Simulation summary

With DFT (PBEsol), we obtain for ScTiAuGa in P4mm, No. 99 a bulk resistivity at room temperature of 35.9 μΩ cm.